Computed values

| crystal | symmetry | case | functional | remark | result | measured |
|---|---|---|---|---|---|---|
| Ge1 O5 Sc2 | #15 | - | r2SCAN meta-GGA | - | formation energy -3.12 eV per atom | - |
| Cs1 O6 Pt3 | #63 | - | r2SCAN meta-GGA | - | volume 17.8 Å³ per atom | - |
| Au7 Cu11 Si2 | #12 | - | r2SCAN meta-GGA | - | theoretical band gap 0.00 eV | - |
| Au6 Cu1 In2 | #189 | - | DFT (PBEsol) | - | bulk modulus 134 GPa | - |
| manganese(II) oxide | #119 | - | r²SCAN+U | - | largest atomic moment 3.99 μB; magnetisation 0.00 T; lead of parallel spins over the best other order -178 meV per magnetic atom | MnO (Fm-3m): ordered moment 5 μB (for Mn, neutron diffraction) |
| Hf2 N2 Y1 | #166 | V_N^{×}, in the nitrogen-rich limit | r2SCAN meta-GGA | - | formation energy 4.50 eV | - |
| Na1 P1 S2 Zr2 | #164 | - | r2SCAN meta-GGA | - | volume 19.5 Å³ per atom | - |
| silver iodide | #139 | (101)-oriented surface | r²SCAN+rVV10 | perhaps lowered by a distortion | surface energy 0.28 J/m² | - |